Crystal  Symmetry  Theory  Remark  N(E) within ~0.2 eV of E_F [states/eV per atom]
MoTiS2Se2  P3m1  rev-vdW-DF2  doubtful  0.183